Task: estimate the PBEsol ΔSCF on r²SCAN+rVV10 geometries result for a C atom (in C13H17HfO4; bonded to H, 2 C and Hf; C-C 1.41 to 1.42 Å, C-Hf 2.53 Å; one of 4 alike) of the adsorbed product of the step O-Hf(MeCp)2(OMe)* + O3 → O-Hf(MeCp)(OMe)(MeCpO3)* (earlier: Hf(MeCp)2Me(OMe) binds at O-H and loses Me as CH4) on α-cristobalite SiO$_{2}$(101) slab with single (Q3) silanols at a coverage of 4.9 nm⁻² (coverage 0.61 × 10¹⁴ cm⁻²) (remark: not checked against measurements; the product may have lower forms).
Answer: core-level C 1s binding-energy shift (relative to C bonded to H, 2 C and Hf in gaseous Hf(MeCp)2Me(OMe), 1.42, 1.42 and 2.50 Å from its heavy neighbours) 0.48 eV